Simulation summary

Compound & Symmetry & Case & Theory & Remark & Result \\
\hline
ordered BaAgCuSe$_{1.5}$S$_{0.5}$ & Cm & - & DFT (r2SCAN) & - & directional harmonic mean hole mass ⟨1/m$_h$*⟩⁻¹ 0.622 m_0 \\
Y2Pd4CuGa3 & P-4m2 & neutral Cu-on-Ga antisite (5-fold site), 40-atom cell, from the pure elements & mBEEF & doubtful: it includes the strain energy of another functional's geometry & ΔE$_f$ 1.35 eV \\
VIr$_7$ & Fm$\bar{3}$m & neutral vanadium monovacancy, 32-atom cell & optB86b-vdW & - & average DOS within approximately ±0.4 eV of the Fermi level 0.872 states/eV per atom \\
Ti6In2N & P-3m1 & (10-10) surface, 10.2 Å film & DFT (r2SCAN) & - & average DOS within approximately ±0.2 eV of the Fermi level 1.306 states/eV per atom \\